Calculated properties

[rev-vdW-DF2] atomic N adsorbed on Ru(0001) precovered with 5.9 N per nm², 1.02 nm² cell: net atoms-in-molecules (AIM) charge of the adsorbate = -0.78 e, change in surface work function after adsorption = 0.12 eV, largest harmonic frequency of the adsorbed species = 602 cm-1
[PBE0-D3(BJ)/SMD//B3LYP-D4] Si–Si bond cleavage by water in the Si cluster model Si(OH)3-SiH3 in the aqueous phase, 1 further explicit water, in pure water, associative path (remark: this method missed its lab check): G_rel of the reactant complex (RC) at 25 °C, with the infinitely separated reactants set to zero = 7.8 kJ/mol, Gibbs free energy of the first intermediate (adduct) relative to the separated reactants at 25 °C = 67.8 kJ/mol, ΔG(separated reactants → TS2) at 25 °C (H transfer with Si–Si bond breaking) = 113.2 kJ/mol, ΔG of the second intermediate vs. separated reactants (bond broken, new group bound to the center, 25 °C) = 97.5 kJ/mol, Gibbs free energy change at 25 °C from the separated reactants to the third transition state (2 H transfers) = 100.8 kJ/mol, Gibbs energy ΔG of the post-reactive complex relative to the reactants at infinite separation (25 °C) = -81.1 kJ/mol
[ωB97M-V//r2SCAN+rVV10 with a CCSD(T) cluster correction] 4H-SiC(11-20), otherwise H-terminated, reaction H2(g) + Cl* → H* + HCl(g) (exchange with a surface group; the two bonds swap partners) at a surface Si atom, adjacent C-H group, surface supercell of 1.07 nm² (remark: not checked against measurements): surface reaction barrier from the adsorbed reactant, E_act = 2.51 eV, saddle-point energy relative to the separated reactants = 2.44 eV, activation energy of the reverse reaction starting from the adsorbed products = 1.63 eV
[PBE0-D3(BJ)] gas-phase reaction Te(SiH3)2 → Te(SiH3) + SiH3: d(Te-Si) to the leaving ligand in the reactant = 2.493 Å, total Wiberg-Mayer bond order to the dissociating ligand = 1.03, relaxed bond force constant k_relaxed for the bond that dissociates = 166 N/m, net Bader charge on the leaving group in the reactant = 0.44 e, electronic dissociation energy to unrelaxed fragments = 293 kJ/mol
[hybrid DFT (HSE06)] indium(III) arsenide (InAs), B_In center, chemical potentials referenced to the elemental phases (remark: not checked against measurements): defect formation energy E^f for a mid-gap Fermi level = 2.08 eV, lowest-formation-energy charge state at midgap = 0.00 e, formation energy at the VBM for charge state 0 = 2.08 eV
[LAK on r2SCAN geometries] amorphous Ga-Zn mixed oxide with a molar Ga-to-Zn ratio of 1:5, O atom (bonded to 1 Ga and 3 Zn; 3.29 Å from the defect) at interstitial H (charge -1; as a hydroxyl; nearest metals Zn at 2.4 Å, Zn at 2.4 Å, Zn at 2.4 Å, Ga at 2.9 Å and Zn at 2.9 Å) (remark: such values missed their lab check; a learned potential made the glass; metals trap two of the electrons, and in HSE06 such forms are almost never as stable as charge +1): ¹⁷O quadrupolar coupling constant C_Q = -1.88 MHz
[HSE06 ΔSCF on r2SCAN+rVV10 geometries] AlN(10-10) slab with each top Al terminated by a single NH2 and each top N by a single H, O atom (in C4H10AlO; bonded to C and Al; accepting 2 H bonds from N) of the adsorbed product of the step N-H* + AlMe2(OiPr) → N-AlMe(OiPr)* + CH4, coverage 1.08 × 10¹⁴ cm⁻² (remark: its lab check passed, but had no case like this; the product may have lower forms): O 1s BE (vs. E_vac of the adsorbate-free surface, one-point calibration to experiment) = 535.27 eV
[optB88-vdW//rev-vdW-DF2] the reaction SiBr2I2* → SiBr2I* + I* on Si-terminated NbSi2(10-12) (remark: not checked against measurements): reaction energy with each species adsorbed separately = -1.58 eV
[RPBE-D3//r2SCAN+rVV10] Zr(NEtMe)4 adsorbed on α-quartz SiO2(0001) with 9.7 geminal silanols per nm², non-dissociative adsorption, θ = 0.70 nm⁻² (remark: the same calculation in r2SCAN+rVV10 missed its lab check; at best metastable, as a reacted form is lower in r2SCAN+rVV10): adsorption energy (negative if bound) = -0.75 eV
[RPBE//rev-vdW-DF2] reaction MoO2I2(g) + 1/2 chd(g) → Mo(s) + 1/3 C6H6(g) + CO2(g) + 2 HI(g), chd: 1,3-cyclohexadiene (remark: this method missed its lab check, putting depositions too far uphill): electronic energy of reaction = 1.55 eV, thermodynamic driving force as ΔG of reaction at 200 °C, each gas at 1 bar = 0.25 eV, thermodynamic driving force as ΔG of reaction at 300 °C, each gas at 1 bar = 0.02 eV, thermodynamic driving force as ΔG of reaction at 400 °C, each gas at 1 bar = -0.20 eV
[transition-state theory on optB88-vdW//r2SCAN+rVV10] amorphous TiO2 with 4.1 OH per nm², HfCl4 adsorbed on a full inhibitor layer of butylphosphonic acid (bound by BuPO3H2 + OH* → PC4H10O3* + H2O; 3.4 per nm²), 1.46 nm² cell (remark: not checked against measurements; one patch of a glass that a learned potential made; with estimated vibrations): Arrhenius E_des for intact molecular desorption at 250 °C = 1.64 eV, log10(k_des/s⁻¹) for molecular desorption at 150 °C = -2.1, log10(k_des/s⁻¹) for molecular desorption at 250 °C = 1.6, log10(k_des/s⁻¹) for molecular desorption at 350 °C = 4.2
[rev-vdW-DF2 with spin-orbit coupling] antiparallel bilayer of GaS on H-MoTe2 in AbA BaaB stacking, anion positions in capital letters, lowest plane first, strained to remove the lattice mismatch (remark: not checked against measurements): valence band edge E_v(K) relative to the vacuum above the top surface = -5.021 eV, projected weight of the highest-energy valence band state on layer 1 from the bottom = 100 %, projected weight of the highest-energy valence band state on layer 2 from the bottom = 0.00 %, conduction band minimum at K relative to the top vacuum level = -4.084 eV, contribution of layer 1 from the bottom to the conduction band minimum = 100 %, contribution of layer 2 from the bottom to the conduction band minimum = 0.00 %
[scalar-relativistic PBE0] single gas-phase pair of neutral Be and Ru atoms, lowest state found, E(AB) − E(A) − E(B) (remark: not checked against measurements): interatomic potential energy U(r) at r = 1.5 Å = 0.538 eV, interatomic potential energy U(r) at r = 1.6 Å = -0.641 eV, interatomic potential energy U(r) at r = 1.8 Å = -1.658 eV
[harmonic transition-state theory on optB88-vdW//rev-vdW-DF2] Al(N(CH3)2)_ads → Al_ads + N(CH3)2_ads on Al3Ti(110) (Al termination) (remark: the same calculation in rev-vdW-DF2 missed its lab check on barriers): decadic logarithm of the forward rate coefficient in s⁻¹ at 200 °C = 7.1, decadic logarithm of the forward rate coefficient in s⁻¹ at 300 °C = 8.2, decadic logarithm of the forward rate coefficient in s⁻¹ at 400 °C = 9.0, log10 k_b (s⁻¹ per site, unit coverages) at 300 °C = 6.5
[DFT (r2SCAN)] hexagonal silicon nitride (Si3N4) [#176], cleavage on the (11-20) plane, structure type: β-Si3N4, cut: atoms of one plane split between the two sides, termination: N on both (remark: this cut was chosen for its relaxed work, and a flat one may break fewer bonds): areal density of broken bonds = 10.5 per nm²
[rev-vdW-DF2] the reaction Zn(N(CH3)2)(C2H5)* → Zn(N(CH3)2)* + C2H5* on W(110) (remark: this method puts whole depositions too far uphill): reaction energy with each species adsorbed separately = -0.74 eV
[CCSD(T)//ωB97X-D3(BJ)] O⁻ + ReO2⁺ ion-pair channel of gas-phase ReO3 under electron impact (remark: not checked against measurements; some of this molecule's thresholds have a large triples correction; a ground state's spin is unsure): thermochemical threshold at 0 K = 14.30 eV
[rev-vdW-DF2] surface reaction SiClI(a) → SiCl(a) + I(a) on the Si termination of hexagonal MoSi2(10-11) (remark: the saddle has no imaginary mode on a rigid slab; the barrier may be too low, as DFT didn't follow the whole path): Si-I separation at the saddle point for the dissociating bond = 3.98 Å, net Bader charge on the adsorbate in the activated complex = -0.39 e, zero-point energy contribution to the forward activation barrier = -0.01 eV
[LC-ωPBE-D3(BJ)/SMD//B3LYP-D4] the aqueous cleavage of the Si-Si bond of Si(OH)-Si across the dimer of a nine-atom cage cut from Si(100) and capped with H (a cluster model of silicon) by HF, 3 further explicit waters, etchant at 1 mol/L, associative path (remark: this method missed its lab check; in ωB97M-V/SMD it lies below a neighboring minimum, so is no barrier from that side): ΔG_TS1 vs. isolated reactants (Si–F bond making plus 2 H transfers, T = 25 °C) = 54.6 kJ/mol
[CCSD(T)//ωB97X-D3(BJ)] gaseous BMe2(AsH3), name: (arsine)dimethylboron (remark: not checked against measurements; the neutral has a lower form): ionisation energy (vertical) = 5.83 eV, adiabatic IP = 5.37 eV, adiabatic EA with rearrangement of the anion = 3.51 eV
[HSE06 + Boltzmann transport with a constant mean free path] hexagonal Sn4Zr5 [#193], r²SCAN geometry (remark: the same calculation in r2SCAN missed its lab check; so anisotropic that a polycrystal's value can lie far from the mean): apparent carrier concentration from the magnitude of the mean Hall coefficient at 295 K = 2.91 ×10²² cm⁻³, Hall mobility per nm of mean free path at 295 K = 0.929 cm²/Vs
[HSE06 (partly with r2SCAN force constants) + T-matrix and Boltzmann transport] silicon (Si), Se_Si center, q = +1, 1 unpaired spin, without phonon-carrier scattering (remark: the same calculation in r2SCAN missed its lab check on dopants that give free carriers; leaves out scattering by the defect's spin or reorientation; from a small supercell, whose images affect the defect strongly): defect concentration for a 10% reduction in lattice thermal conductivity at 300 K = 3.6e+18 cm^-3, defect concentration for a 50% reduction in lattice thermal conductivity at 300 K = 6.9e+19 cm^-3
[rev-vdW-DF2] *CH3NC(CH3)NCH → *CH3NC(CH3)NC + *H over Rh(111) (remark: this method missed its lab check; no saddle, as the path falls straight to the products): peak energy of the proposed reaction pathway with respect to the adsorbed reactant = 0.59 eV
[DFT (PBEsol)] hexagonal CuGaHf [#194], r²SCAN geometry (remark: the lattice has imaginary phonons at 295 K in one or more functionals): ballistic conductance per unit area across the (0001) plane = 0.760 ×10¹⁵ S/m², ballistic conductance per unit area across the (10-10) plane = 0.649 ×10¹⁵ S/m², ballistic conductance per unit area across the (11-20) plane = 0.669 ×10¹⁵ S/m², ballistic conductance per unit area across the (10-11) plane = 0.734 ×10¹⁵ S/m²